DFT results

WCl5(ads) on clean Co(0001), undissociated, 1.19 molecules/nm² / vdW-DF2 / shortest W-Co bond length between adsorbate and surface: 2.49 Å